Computed values

Task: estimate the LAK on r²SCAN geometries result for an O atom (bonded to 2 In, 1 Ga and 1 Zn; 2.63 Å from the defect) at interstitial H (charge +1; as a hydroxyl; nearest metals Zn at 2.4 Å, In at 2.6 Å, Zn at 2.6 Å, Zn at 2.8 Å and In at 2.9 Å) in amorphous InGaZnO4 of low density (5.24 g/cm³) (remark: such values missed their lab check; a learned potential made the glass).
Answer: ¹⁷O quadrupole coupling constant (C_Q) 3.10 MHz